Calculated properties

Task: estimate the HISS result for a (110) film of PtCuAl (thickness ~8 Å, Ag replacing the outermost Cu atoms).
Answer: work function 4.16 eV